Simulation summary

[r2SCAN-D4/SMD//B3LYP-D4] the aqueous cleavage of the Si-O bond of Si(OH)3-OSi(OH)3 (a cluster model of SiO2) by acid hydrolysis with H3O⁺, 2 further explicit waters, etchant at 1 mol/L, associative path (remark: this method missed its lab check; probably too high, as the hydronium must stay beside the bond): ΔG of the reactant complex vs. separated reactants (25 °C) = 12.8 kJ mol⁻¹, free energy of the adduct intermediate relative to the isolated reactants at 25 °C = 78.4 kJ mol⁻¹, Gibbs free energy ΔG at 25 °C of the second transition state, in which the Si–O bond breaks and H is transferred, referenced to infinitely separated reactants = 82.2 kJ mol⁻¹, G(product complex) − G(separated reactants) at 25 °C = 34.9 kJ mol⁻¹
[ωB97X-D3(BJ)] gaseous GaH(PH3)⁻, doublet, anion of: hydrido(phosphine)gallium: charge on the Ga atom from Hirshfeld population analysis (HPA) = -0.60 e, Hirshfeld charge of the monatomic H ligand on the Ga center = -0.26 e, Hirshfeld (stockholder) charge on the phosphane ligand = -0.14 e, Hirshfeld spin density on Ga = 0.70, Hirshfeld spin population on the terminal H atom bonded to the central Ga = 0.03, net spin on coordinated PH₃ by Hirshfeld partitioning = 0.27
[LAK + Boltzmann transport] fcc Cu(110) under a thin melt-quenched Cu2O layer, layer of 39 atoms per nm², mean of 2 samples, 108 Å² surface cell (remark: the same calculation in r2SCAN missed its lab check; a learned potential made the layer): surface diffuseness 1 − p (0 = fully specular) = 0.635, resistivity size-effect coefficient per surface, Δρ × t, thick-film limit, average over current directions = 8.37 μΩ cm nm, Δρ·d per surface, thick-film limit, I ∥ [1-10] = 7.99 μΩ cm nm, Δρ·d per surface, thick-film limit, I ∥ [001] = 8.75 μΩ cm nm
[r2SCAN ΔSCF on r2SCAN+rVV10 geometries] Ru(0001) with a quarter monolayer of atomic oxygen adsorbed at hcp hollows in a (2×2) arrangement, N atom (bonded to 2 H and N, and to Ru of the surface) of intact adsorbed N2H4, at a coverage of 0.99/nm² (remark: not checked against measurements): work-function-corrected N 1s BE shift (adsorbate-free surface Φ added) relative to N bonded to 2 H and N in gas-phase N2H4 = -0.34 eV, initial-state (IS) contribution to the N 1s core-electron binding energy (CEBE) shift from N coordinated by 2 H and one N in gaseous N2H4, corrected by adding the adsorbate-free substrate's work function = 3.05 eV, final-state relaxation component of the N 1s chemical shift referenced to N bonded to 2 H and N in the free N2H4 molecule after adding the work function of the surface without the adsorbate = -3.39 eV
[rev-vdW-DF2] AlMe2Cl adsorbed on Co(0001), with a full layer of H in fcc hollows, 1.19 intact molecules per nm² (remark: not checked against measurements; counts from the monomer, though the vapour can be largely dimers): ΔE_ads (negative means binding) = -0.49 eV
[HSE06 hybrid DFT] CaRu2P2 (calcium ruthenium phosphide) (I4/mmm, No. 139), r²SCAN geometry: resistivity–mean free path product for transport along a, constant-λ approximation = 22.1 ×10⁻¹⁶ Ω m², product of bulk resistivity and electron mean free path for current along c, with constant mean free path = 14.6 ×10⁻¹⁶ Ω m², resistivity-mean free path product ρλ in the constant-λ approximation (from the orientationally averaged conductivity) = 18.8 ×10⁻¹⁶ Ω m²
[ωB97X-D3(BJ)] gaseous MnF3⁻, sextet, anion of: manganese trifluoride: charge on the Mn atom from Hirshfeld population analysis (HPA) = 0.36 e, q_Hirshfeld per F atom = -0.45 e, Hirshfeld spin density on Mn = 4.69, Hirshfeld ρs per F atom = 0.10
[HISS + transition-state theory with a kT/h prefactor] N-Si2Ga dangling bond near the polar Al0.25Ga0.75N/Si3N4 interfaces, 1.1 Å into the amorphous Si3N4 from interface 1, the metal face, (0001), of Al0.25Ga0.75N against Si3N4, total charge 0, reaction: N-H + H′2 → N-H′ + HH′ (remark: one path at one site in one model; an end point may not be fully relaxed; more than one step, with one saddle converged; not checked against measurements): log10 of the backward rate constant in s⁻¹, including ZPE correction, at 125 °C = -12.4, log10 of the backward rate constant in s⁻¹, including ZPE correction, at 400 °C = -1.9
[r2SCAN meta-GGA] Si dangling orbital (•Si≡Ge2O) in the near-interface region of HfO2/SiO2 on (001)-oriented Si0.75Ge0.25 strained to the Si lattice, 0.4 Å into the Si0.75Ge0.25 from interface 4, the lower (001) face of Si0.75Ge0.25 against SiO2, total charge 0, reaction: Si-H + H2O → Si-OH + H2 (remark: one path at one site in one model; not checked against measurements): forward barrier height = 2.42 eV
[r2SCAN meta-GGA] RhSi (rhodium silicide) (Pnma, No. 62), suspended 0.47 nm diameter [001]-oriented nanowire, 8 atoms per unit cell, composition Rh4Si4 (remark: partly reconstructed from the ideal cut): broadened density of states at the Fermi level (EF in the band gap) = 0.0124 states/(eV atom)
[LAK ΔSCF on r2SCAN geometries] amorphous InGaZnO4 of low density (5.24 g/cm³), O atom (of a hydroxyl; neighbours Zn at 2.03 Å (which has 4 O), Zn at 2.11 Å (4 O), Zn at 2.12 Å (4 O); H at 0.971 Å; 0.97 Å from the defect) at interstitial H (charge +1; as a hydroxyl; nearest metals Zn at 2.5 Å, Zn at 2.6 Å, Zn at 2.6 Å, In at 2.7 Å and In at 3.2 Å) (remark: a learned potential made the glass; includes a lasting rearrangement of the glass; without the cell's charged background, about 0.2 eV higher per unit of positive charge): O 1s core-level binding energy shift relative to the O average in the defect-free film = 1.51 eV
[ωB97X-D3(BJ)] the gas-phase ligand exchange WCl5 + Si2H6 → WHCl4 + SiH3SiH2Cl: distance between the W and Cl atoms of the reacting bond in the first reactant = 2.30 Å, Mayer bond order (MBO) of the reactive W–Cl bond in the first reactant = 1.10, first reactant's Hirshfeld charge on tungsten = 0.51 e, r(Si-H) for the reacting bond of reactant 2 = 1.49 Å, Mayer bond order of the reacting Si-H bond in the second reactant = 0.95, net atomic charge of the reacting Si in reactant 2 by Hirshfeld partitioning = 0.2 e